Computed values

When Cs3K2AuSb2 in R-3m (-1.2% biaxial strain in the (0001) plane) is calculated with PET-OMAD-S (machine-learned potential), the volume is 39 Å³/atom.
We ran DFT (PBEsol) on β-MoB₂ in R-3m (at 10 GPa) (remark: without LO-TO splitting) and found that its highest zone-center phonon is 970 cm-1.
When tialite (Al₂TiO₅) (uniaxial [010] strain of +1.2%) is calculated with hybrid DFT (HSE06), the calculated smallest direct gap is 5.001 eV.
When CoIn₂SnBi in P3m1 is calculated with DFT (PBEsol), the density of states within about 0.2 eV of the Fermi level is 0.584 states/eV per atom.